Ca$_3$La$_2$Ge$_4$ (No. 14)
functional: r²SCAN
average QTAIM atomic volume of Ca: 14.8 Å³
average QTAIM atomic volume of La: 26.0 Å³
average QTAIM atomic volume of Ge: 35.9 Å³

PuRh$_2$Au (No. 123)
functional: r²SCAN
plutonium 6d occupation number per atom: 2.8
band center ε_6d − E$_F$ of occupied Pu states: -3.23 eV
plutonium 5f occupation number per atom: 5.1
band center ε_5f − E$_F$ of occupied Pu states: -1.54 eV
rhodium 4d occupation number per atom: 8.3
band center ε_4d − E$_F$ of occupied Rh states: -2.13 eV